Within r2SCAN meta-GGA, VNa3F7 (space group P4/mbm) is found to have a calculated gap between occupied and unoccupied bands at the sampled k-points (may overestimate the band gap, reported as 0 below 0.1 eV) of 0.75 eV.
V3AlKO8 (space group Cm) was studied in r2SCAN meta-GGA, where its calculated gap between occupied and unoccupied bands at the sampled k-points (may overestimate the band gap, reported as 0 below 0.1 eV) equals 0.00 eV.
RbLaV2O7 (space group P4/mmm) was studied in PBE+U, where its calculated gap between occupied and unoccupied bands at the sampled k-points (may overestimate the band gap, reported as 0 below 0.1 eV) equals 0.69 eV.
Co4Zr4Si7 (space group I4/mmm) was studied in DFT (PBE), where its calculated gap between occupied and unoccupied bands at the sampled k-points (may overestimate the band gap, reported as 0 below 0.1 eV) equals 0.00 eV.
AlEu2Si (space group C2/c) was studied in PBE+U, where its calculated gap between occupied and unoccupied bands at the sampled k-points (may overestimate the band gap, reported as 0 below 0.1 eV) equals 0.00 eV.
CoMgRb2F6 (space group P4/mmm) was studied in PBE+U, where its calculated gap between occupied and unoccupied bands at the sampled k-points (may overestimate the band gap, reported as 0 below 0.1 eV) equals 3.06 eV.
Fe3InNa4O8 (space group C2/m) was studied in PBE+U, where its calculated gap between occupied and unoccupied bands at the sampled k-points (may overestimate the band gap, reported as 0 below 0.1 eV) equals 2.25 eV.
Within DFT (PBE), CoFe5Si5 (space group C2/m) is found to have a calculated gap between occupied and unoccupied bands at the sampled k-points (may overestimate the band gap, reported as 0 below 0.1 eV) of 0.00 eV.
Within r2SCAN meta-GGA, V3CdO7 (space group R-3) is found to have a calculated gap between occupied and unoccupied bands at the sampled k-points (may overestimate the band gap, reported as 0 below 0.1 eV) of 0.64 eV.
Fe2AgLiO4 (space group Imma) was studied in r2SCAN meta-GGA, where its calculated gap between occupied and unoccupied bands at the sampled k-points (may overestimate the band gap, reported as 0 below 0.1 eV) equals 0.00 eV.
Ga2Ni6Pr3 (space group Im-3m) was studied in DFT (PBE) (remark: 4f levels left out), where its calculated gap between occupied and unoccupied bands at the sampled k-points (may overestimate the band gap, reported as 0 below 0.1 eV) equals 0.00 eV.
Sr2Fe7F18 (space group P-1) was studied in PBE+U, where its calculated gap between occupied and unoccupied bands at the sampled k-points (may overestimate the band gap, reported as 0 below 0.1 eV) equals 3.26 eV.
Tm2Os2FeSi10 (space group P4/mbm) was studied in DFT (PBE) (remark: 4f levels left out), where its calculated gap between occupied and unoccupied bands at the sampled k-points (may overestimate the band gap, reported as 0 below 0.1 eV) equals 0.00 eV.
Er2V2Ti2Si5 (space group Ibam) was studied in DFT (PBE) (remark: 4f levels left out), where its calculated gap between occupied and unoccupied bands at the sampled k-points (may overestimate the band gap, reported as 0 below 0.1 eV) equals 0.00 eV.
Eu2Al2GeS7 (space group P-421m) was studied in PBE+U, where its calculated gap between occupied and unoccupied bands at the sampled k-points (may overestimate the band gap, reported as 0 below 0.1 eV) equals 1.19 eV.
Zn2Mn3SbO8 (space group P63mc) was studied in r2SCAN meta-GGA, where its calculated gap between occupied and unoccupied bands at the sampled k-points (may overestimate the band gap, reported as 0 below 0.1 eV) equals 0.00 eV.
MnCsF4 (space group P4/n) was studied in PBE+U, where its calculated gap between occupied and unoccupied bands at the sampled k-points (may overestimate the band gap, reported as 0 below 0.1 eV) equals 2.10 eV.
CoBa2P3 (space group P2_1/c) was studied in DFT (PBE), where its calculated gap between occupied and unoccupied bands at the sampled k-points (may overestimate the band gap, reported as 0 below 0.1 eV) equals 0.00 eV.
TaCoCa2O6 (space group P2_1/m) was studied in PBE+U, where its calculated gap between occupied and unoccupied bands at the sampled k-points (may overestimate the band gap, reported as 0 below 0.1 eV) equals 1.48 eV.
Ni2TiNaF10 (space group Fdd2) was studied in r2SCAN meta-GGA, where its calculated gap between occupied and unoccupied bands at the sampled k-points (may overestimate the band gap, reported as 0 below 0.1 eV) equals 0.00 eV.
Cr2Tl2Na4O7 (space group P2/c) was studied in PBE+U, where its calculated gap between occupied and unoccupied bands at the sampled k-points (may overestimate the band gap, reported as 0 below 0.1 eV) equals 1.59 eV.
Within DFT (PBE), G-phase Ni16Mg6Si7 is found to have a calculated gap between occupied and unoccupied bands at the sampled k-points (may overestimate the band gap, reported as 0 below 0.1 eV) of 0.00 eV.
Within r2SCAN meta-GGA, MnIn2O5 (space group Cmc2_1) is found to have a calculated gap between occupied and unoccupied bands at the sampled k-points (may overestimate the band gap, reported as 0 below 0.1 eV) of 0.62 eV.
Within PBE+U, VZnLiO4 (space group P4_122) is found to have a calculated gap between occupied and unoccupied bands at the sampled k-points (may overestimate the band gap, reported as 0 below 0.1 eV) of 2.03 eV.
SrSmNiO4 (space group Cmcm) was studied in r2SCAN meta-GGA (remark: 4f levels left out), where its calculated gap between occupied and unoccupied bands at the sampled k-points (may overestimate the band gap, reported as 0 below 0.1 eV) equals 0.00 eV.
Ti3SrEu2O9 (space group P6_3/mmc) was studied in PBE+U, where its calculated gap between occupied and unoccupied bands at the sampled k-points (may overestimate the band gap, reported as 0 below 0.1 eV) equals 0.46 eV.
Co9EuSi4 (space group I4/mcm) was studied in PBE+U, where its calculated gap between occupied and unoccupied bands at the sampled k-points (may overestimate the band gap, reported as 0 below 0.1 eV) equals 0.00 eV.
Within r2SCAN meta-GGA, Ni2BaB2O7 (space group Cmcm) is found to have a calculated gap between occupied and unoccupied bands at the sampled k-points (may overestimate the band gap, reported as 0 below 0.1 eV) of 1.43 eV.
Mn2K2Sb2O7 (space group P-3m1) was studied in r2SCAN meta-GGA, where its calculated gap between occupied and unoccupied bands at the sampled k-points (may overestimate the band gap, reported as 0 below 0.1 eV) equals 0.00 eV.
Within PBE+U, MnSb2VO6 (space group C2/c) is found to have a calculated gap between occupied and unoccupied bands at the sampled k-points (may overestimate the band gap, reported as 0 below 0.1 eV) of 1.05 eV.
Within PBE+U, Al4MnO7 (space group C2/c) is found to have a calculated gap between occupied and unoccupied bands at the sampled k-points (may overestimate the band gap, reported as 0 below 0.1 eV) of 3.19 eV.
Within PBE+U, EuHfCu7 (space group C2/m) is found to have a calculated gap between occupied and unoccupied bands at the sampled k-points (may overestimate the band gap, reported as 0 below 0.1 eV) of 0.00 eV.